[r²SCAN with spin–orbit coupling] monoclinic AlSeBr7 (Pc): valence spin splitting = 39 meV, valence spin splitting coefficient α = 0.21 eV Å, conduction spin splitting = 23 meV